Calculated properties

1. a-SiO2 with OH coverage of 4.1 nm⁻², surface O atom (bonded to Si, and to Ge of the adsorbate; 0.3 Å below the adsorbate-free surface's top heavy atom; one of 2 alike) beside the adsorbed product of the step O-H* + O-GeI3* → (O)2GeI2* + HI (earlier: GeI4 binds at O-H and loses I as HI), adsorbed at an areal density of 0.69/nm²: r²SCAN+rVV10 (remark: one small patch, and a learned potential made the glass; the surface is metastable, as it has a lower form; the product may have lower forms) bond length O-Si 1.63 Å, bond length O-Ge (to the adsorbate) 1.76 Å
2. 4H-SiC (space group P6_3mc), defect pair of Si-site Sc and C-site F (ScSi–FC), 4H polytype, charge 0, C1 but nearly Cs symmetry, atom: the defect's F, with 1 Si and 1 Sc as neighbours: HSE06 at r²SCAN's lattice single-atom (Einstein) wavenumber (stiffest axis, with all other atoms held) 700 cm-1
3. amorphous ternary oxide containing indium and gallium in a mole ratio of 2 to 1, O atom (bonded to 3 In and 1 Ga; to 2 In and 1 Ga without the defect; 3.01 Å from the defect) at an O vacancy holding two H (charge 0; as two H on metals; the missing O was bonded to 2 In and 2 Ga; nearest metals Ga at 2.0 Å, Ga at 2.0 Å, In at 2.6 Å, In at 2.6 Å and Ga at 3.5 Å): LAK on r²SCAN geometries (remark: such values missed their lab check; a learned potential made the glass) quadrupole coupling C_Q of ¹⁷O 3.62 MHz
4. monoclinic (P21/c) ZrO2 with La on 6.25% of the cation sites and compensating vacancies on 1.56% of the O sites, clamped to the polar phase's (001) plane at 0% biaxial strain, in its own lowest orientation, one quasi-random Zr30La2O63 cell: HSE06 on r²SCAN+rVV10 geometries (remark: not checked against measurements) energy relative to the polar Pca21 film -26.7 meV per formula unit
5. the reaction HI* → H* + I* on Mo(110) precovered with 3.6 PF3 per nm², 1.12 nm² cell: RPBE//rev-vdW-DF2 (remark: the clean surface was searched harder than the layer; the saddle is mainly another motion than the bond's breaking; the clean surface's value is doubtful; the top lies below the separated reactants or products) energy of the transition state less that on the clean surface, both relative to the gas -0.13 eV
6. RuTi (space group Pm-3m), Ti-site Sb (SbTi), rich limits from the elemental reference phases or the onset of spontaneous vacancy formation, neglecting secondary compound phases: optB86b-vdW on r²SCAN geometries (remark: not checked against measurements) solution energy (Ru-rich, Sb from bulk Sb) -0.31 eV, solution energy (Ti-rich, Sb from bulk Sb) 1.22 eV
7. regular Si-O bond near the interface of SiO2 on relaxed Si0.25Ge0.75(001), 0.4 Å into the Si0.25Ge0.75 from interface 1, total charge 0, reaction: Si-O + H2 → Si-H + H-O: r²SCAN + harmonic transition-state theory (remark: one path at one site in one model; only H's modes are counted; no tunnelling; not checked against measurements) kinetic isotope effect on the forward rate, hydrogen over deuterium (at 125 °C) 2.1, kinetic isotope effect on the forward rate, hydrogen over deuterium (at 400 °C) 2.1
8. amorphous mixed oxide of indium, gallium and zinc in the atomic proportions 10:1:1, O atom (bonded to 3 In; 3.19 Å from the defect) at an O vacancy with one H 3.6 Å away (charge -1; as H on metal; the missing O was bonded to 3 In and 1 Zn; the metals nearest to the vacant site are In at 1.7 Å, In at 2.0 Å, In at 2.3 Å, In at 3.5 Å and In at 3.9 Å): HSE06 on r²SCAN geometries (remark: such values missed their lab check; a learned potential made the glass; it may ionize in a larger cell; metals trap two of the electrons, and in HSE06 such forms are almost never as stable as charge +1) quadrupole coupling C_Q of ¹⁷O -3.47 MHz
9. Ti2CN (space group I41/amd), Ni on C's site, an ordered alloy: r2SCAN (remark: not checked against measurements) solution energy (against bulk Ni and diamond) 3.78 eV
10. amorphous mixed oxide of indium, gallium and zinc in the atomic proportions 2:1:2, In atom (bonded to 4 O; 3.52 Å from the defect) at interstitial H (charge -1; as a hydroxyl; nearest metals Zn at 2.6 Å, Zn at 2.7 Å, In at 2.7 Å, Ga at 3.0 Å and Zn at 3.2 Å): r2SCAN (remark: such values missed their lab check, which had only other elements; a learned potential made the glass; it may ionize in a larger cell; metals trap two of the electrons, and in HSE06 such forms are almost never as stable as charge +1; includes a lasting rearrangement of the glass) quadrupole coupling C_Q of ¹¹⁵In -327 MHz, field-gradient asymmetry η 0.48
11. Si2CN4 (space group Aea2), Si-site Rh (RhSi): r2SCAN (remark: this charge state isn't settled) Bader charge of the Rh atom (defect charge -2) 0.84 e
12. wurtzite AlN, defect pair of Al-site Sc and N-site C (ScAl–CN), charge +3, atom: Al with 4 N at 1.81 to 2.34 Å and 1 C at 2.00 Å, 2.0 Å from the defect: r²SCAN ΔSCF (remark: such values missed their lab check, which had only other elements) final-state (screening) part of the Al 2p shift (relative to the perfect crystal) -0.13 eV
13. interstitial oxygen close to the interface between Al2SiO5 and GaN(0001), 0.0 Å into the amorphous Al2SiO5 from interface 2, the N face, (000-1), of GaN against Al2SiO5, bonded to 1 Al + 3 Ga at charge +2, bonded to 1 Ga + 2 Si at charge -2: HSE06 (remark: one site in one model; its depth differs with its charge; this method missed its lab check) isotropic N-14 hyperfine coupling of the atom with the most spin (charge state +1) 39.4 MHz
14. the aqueous cleavage of the In-O bond of In(OH)2(H2O)-OIn(OH)2(H2O) (a cluster model of In2O3) by HBr, 3 further explicit waters, etchant at 1 mol/L, its parts already together, a path on which the metal first binds the new group: r²SCAN-D4/SMD//B3LYP-D4 (remark: this method missed its lab check; includes the metal's uptake of water; the metal may hold too few waters; forms with a further bridge, which can be much lower, were left out) Gibbs energy of the reactant complex relative to the separated reactants (25 °C) -105.9 kJ/mol
15. amorphous ternary oxide containing gallium and zinc in a mole ratio of 2 to 1, O atom (bonded to 2 Ga and 1 Zn; 2.69 Å from the defect) at interstitial H (charge -1; as H on metal; nearest metals Ga at 1.6 Å, Zn at 1.8 Å, Ga at 3.0 Å, Ga at 3.1 Å and Ga at 3.2 Å): r2SCAN (remark: not checked against measurements; a learned potential made the glass; usually not the lowest form at this charge; includes a lasting rearrangement of the glass; without the cell's charged background, about 0.2 eV higher per unit of positive charge; with the core hole its sign may differ) initial-state O 1s binding-energy shift (relative to its element's mean in the defect-free film) 0.02 eV, initial-state O 1s binding-energy shift (relative to the same atom without the defect) 0.22 eV
16. alpha-GaN, defect pair of Ga-site B and Ga-site B (BGa–BGa), charge +1, C1 symmetry, local vibrational mode: the 12th highest of 13 found about its light atoms, in a phonon gap: r2SCAN (remark: its lab check passed, but had no case like this; further local modes may be missing) isotope shift of the harmonic wavenumber (¹⁰B in place of ¹¹B at both of the defect's B) 3.7 cm-1
17. one additional Ar atom incorporated in an amorphous Ti35Si22N43 matrix, mean over cells, most stable site half filled in equilibrium with ideal Ar gas: RPBE on rescaled r²SCAN geometries (remark: not checked against measurements; a most stable site has a host atom moved to another place, and a lower one may have been missed; a learned potential made the glass) log10 of the gas pressure in bar (25 °C) 51.0, log10 of the gas pressure in bar (100 °C) 42.0, log10 of the gas pressure in bar (400 °C) 26.1
18. Hf(NMe2)4 adsorbed on bare rutile GeO2(110), coverage 0.93 per nm², reacted: split into HfC6H18N3 (on Ge and O) and C2H6N (on Ge), 1 Hf-N bond opened: rev-vdW-DF2//r²SCAN+rVV10 (remark: not checked against measurements; depends on the slab's thickness; other products may be lower) reactive adsorption energy from the gas (negative if exothermic) -3.95 eV
19. the aqueous cleavage of the Ga-N bond of Ga(OH)F(H2O)-NHGa(OH)2(H2O) (a cluster model of GaN) by HF2⁻, 3 further explicit waters, etchant at 1 mol/L, a path on which the metal first binds the new group: ωB97M-V/SMD//B3LYP-D4 (remark: this method missed its lab check; the metal has fewer neighbors than in many solids, so may react far more easily than its film; the metal may hold too few waters; ωB97M-V's barriers on metals are below measured ones; forms with a further bridge, which can be much lower, were left out) gas-phase electronic part of the Gibbs energy barrier at 25 °C 91.1 kJ/mol, continuum solvation part of the Gibbs energy barrier at 25 °C -15.2 kJ/mol, zero-point part of the Gibbs energy barrier at 25 °C -7.7 kJ/mol, thermal enthalpy part of the Gibbs energy barrier at 25 °C -0.1 kJ/mol, entropic (-TΔS) part of the Gibbs energy barrier at 25 °C -0.7 kJ/mol
20. amorphous ternary oxide containing indium and gallium in a mole ratio of 1 to 2, H atom (of a hydroxyl; nearest O at 1.003 and 1.59 Å; its O has Ga at 1.85 Å (which has 4 O), In at 2.20 Å (6 O)) at interstitial H (charge +1; as a hydroxyl; nearest metals Ga at 2.4 Å, Ga at 2.5 Å, In at 2.6 Å, Ga at 2.9 Å and In at 3.3 Å): LAK on r²SCAN geometries (remark: such values missed their lab check, which had only other elements; a learned potential made the glass; includes a lasting rearrangement of the glass) quadrupole coupling C_Q of ²H 0.182 MHz, field-gradient asymmetry η 0.11
21. transfer of one hydrogen atom from CH3OH* to the surface, leaving CH3O*, on Rh(211) initially covered with 1.7 EtCp groups/nm², supercell area of 1.78 nm²: rev-vdW-DF2 (remark: not checked against measurements) reaction energy (each species adsorbed separately) -0.51 eV
22. reaction Ru(C2H5)(C5H5)(CO)2 + TiCl4 → RuCl(C5H5)(CO)2 + Ti(C2H5)Cl3 in the gas phase: ωB97X-D3(BJ) Ru-C distance (reacting bond in the first reactant) 2.13 Å, Ru-C Mayer bond order (reacting bond in the first reactant) 0.91, Hirshfeld charge on the Ru in the first reactant 0.33 e, Ti-Cl distance (reacting bond in the second reactant) 2.16 Å, Ti-Cl Mayer bond order (reacting bond in the second reactant) 1.20, Hirshfeld charge on the Ti in the second reactant 0.42 e
23. TiSi2 (space group Cmcm), Cl hopping between interstitial positions, Cl displacing Si from its site, rate-limiting saddle for in-plane diffusion in (010), 4 Si and 1 Ti neighbours, host Si pushed off ideal sites: r2SCAN vibrational energy ħω of Cl in the fixed host (lower of two modes across the path) 19 meV, vibrational energy ħω of Cl in the fixed host (higher of two modes across the path) 49 meV
24. gaseous Sb(N(CH3)2)3: ωB97X-D3(BJ) dipole moment 0.31 D